Calculated properties

Within HSE06, Li4AlGa3Se8 (space group I-4m2) is found to have a mixing energy relative to LiGaSe₂ and LiAlSe₂ in the P4̄m2 structure of 0.313 meV atom⁻¹.
Within r2SCAN, a (0001) slab of Ni₉PtMn₂ (space group P3̄m1, No. 164) (t_film = 18.4 Å) is found to have a workfunction of 5.0 eV.
Within HSE03, a (100) slab of VCs₂F₄ (space group I4/mmm, No. 139) (t_film = 6.3 Å) (remark: not the ground state) is found to have an ionization energy of 2.3 eV.
Within r2SCAN, FrAg2CuTeS (space group Cm) is found to have a CBM effective mass of 0.48 m0.